{"formula": "hexagonal GaN", "sg": "P63mc, no. 186", "case": "Ti substituting for Ga at an a-type threading edge dislocation (TED), Burgers vector 1/3⟨11-20⟩, line along [0001], glide plane (1-100), core structure: 5/7 ring, one defect per 10.4 Å of line", "xc": "r²SCAN", "d_min(Ti–X) in bulk, X = any neighboring atom, charge state +1 [angstrom]": 1.93, "Löwdin charge of Ti in the bulk, charge state +1 [e]": 1.34}